Crystal	Symmetry	Case	Method	Remark	Highest Γ-point phonon frequency [cm⁻¹]
ordered Cd0.75Zn0.25Te	Amm2	+1.5% strain applied along the [100] axis	DFT-HSE06	without LO-TO splitting	159